Within DFT-r2SCAN, rhombohedral BaSn(BO3)2 in R-3, #148 is found to have a formation enthalpy of -2.6 eV atom⁻¹.
tetragonal magnesium manganese indium oxide (MgMnInO4) in P4_122, #91 (at T = 600 K) was studied in r2SCAN+U, where its phonon thermal conductivity equals 6.9 W/mK, its isotopically pure κph equals 6.9 W/mK, its lattice thermal conductivity at a grain size of 100 nm equals 4.7 W/mK, its lattice thermal diffusivity (D_lat) equals 2.1 mm²/s, its isochoric volumetric heat capacity equals 3.32 MJ/(m³ K) and its heat-capacity-weighted anharmonic phonon linewidth as a percentage of frequency equals 3.5.
Within HSE06+SOC, electrons in the conduction band of tetragonal ordered Cd0.25Zn0.75Se in P-4m2, #115 is found to have an absolute Seebeck coefficient S(T = 600 K) at doping level N = 1e+18 cm⁻³ of -326 μV/K, an absolute Seebeck coefficient S(T = 600 K) at doping level N = 1e+19 cm⁻³ of -148 μV/K and an absolute Seebeck coefficient S(T = 600 K) at doping level N = 1e+20 cm⁻³ of -44 μV/K.
triclinic Gd3NCl6 in P-1, #2 was studied in DFT-r2SCAN, where its maximum phonon wavenumber equals 573 cm-1, its ⟨ωph⟩ equals 180 cm-1, its Debye characteristic temperature from the first moment of the phonon spectrum equals 346 K, its width of the widest forbidden frequency range between phonon bands equals 140 cm-1, its zero-point energy (ZPE) equals 33.6 meV/atom and its constant-volume specific heat (Cv, 298 K) equals 0.329 kJ/(kg K).
Within r2SCAN+SOC, hexagonal ordered Ba0.5Ca0.5As in P-6m2, #187 (remark: The undoped crystal's own electrons and holes change the coefficient by 10 μV/K or more up to 10¹⁸ per cm³ at 300 K, up to 10¹⁹ at 600 K and up to 10²⁰ at 900 K, and the second set's often at heavier doping and lower temperature too. Those values, of which some even have their sign reversed, hang on the gap, and on giving electrons and holes the same relaxation time. r2SCAN usually makes a gap too narrow. HSE06 gives these bands a gap of 0.44 eV) is found to have an intrinsic Seebeck coefficient along the a axis at room temperature of 50 μV/K, an intrinsic Seebeck coefficient along the a axis at 600 K of 55 μV/K, an intrinsic Seebeck coefficient along the a axis at 900 K of 58 μV/K, a Sc (undoped, 300 K) of -287 μV/K, a Sc (undoped, 600 K) of -217 μV/K and a Sc (undoped, 900 K) of -198 μV/K.
Within r2SCAN+SOC, holes in orthorhombic ordered In1.5Al0.5F3 in Fmmm, #69 (remark: The undoped crystal's own electrons and holes change the coefficient by 10 μV/K or more up to 10¹⁸ per cm³ at 900 K, and the second set's often at heavier doping and lower temperature too. Those values hang on the gap, and on giving electrons and holes the same relaxation time. r2SCAN usually makes a gap too narrow. HSE06 gives these bands a gap of 1.75 eV) is found to have an absolute Seebeck coefficient S(T = 900 K) at doping level N = 1e+18 cm⁻³ of 660 μV/K, an absolute Seebeck coefficient S(T = 900 K) at doping level N = 1e+19 cm⁻³ of 479 μV/K, an absolute Seebeck coefficient S(T = 900 K) at doping level N = 1e+20 cm⁻³ of 284 μV/K and an absolute Seebeck coefficient S(T = 900 K) at doping level N = 1e+21 cm⁻³ of 113 μV/K.
Within r2SCAN+rVV10, trigonal ordered MoSe0.5S1.5 in P3m1, #156 is found to have a directionally averaged linear thermal expansion coefficient αL at 100 K of 4.4 10⁻⁶/K, a directionally averaged linear thermal expansion coefficient αL at 200 K of 6.7 10⁻⁶/K, a directionally averaged linear thermal expansion coefficient αL at room temperature of 7.5 10⁻⁶/K, a directionally averaged linear thermal expansion coefficient αL at 400 K of 7.9 10⁻⁶/K, a directionally averaged linear thermal expansion coefficient αL at 500 K of 8.0 10⁻⁶/K and a directionally averaged linear thermal expansion coefficient αL at 700 K of 8.2 10⁻⁶/K.
Within DFT-r2SCAN, AlB2-type ZrB2 in P6/mmm (at 600 K) is found to have a median phonon mean free path for heat conduction of 76 nm, a median group velocity of heat-carrying phonons of 5.0 km s⁻¹ and a τ_median of heat-conducting phonons of 13 ps.
Within DFT-r2SCAN, Ruddlesden-Popper Ba2SnO4 in I4/mmm is found to have a one-dimensional rms displacement of Ba atoms at 0 K of 0.036 Å, a one-dimensional rms displacement of Sn atoms at 0 K of 0.029 Å and a one-dimensional rms displacement of O atoms at 0 K of 0.062 Å.
Ca4As2Se in Fd-3m was studied in r2SCAN+rVV10 and r2SCAN, where its Fröhlich polaron constant α of conduction electrons equals 1.20, its e⁻ polaron binding energy equals 35 meV, its polaron-renormalized electron effective mass equals 0.50 m₀ and its ⟨ħω_LO⟩ equals 28 meV.
Within r2SCAN+U and HSE06, Sr2MnSn2O8 in C2/m is found to have a static dielectric constant ε0 of 10.
Within DFT-r2SCAN, RbAsF6 in R-3 is found to have an optical permittivity ε_opt of 1.97, a vibrational part of the static dielectric constant of 2.61, a refractive index n of 1.40, a double refraction of 0.012, a normal-incidence reflectivity from ε∞ of 0.028 and an electronic polarizability αe of 7.01 Å³ per formula unit.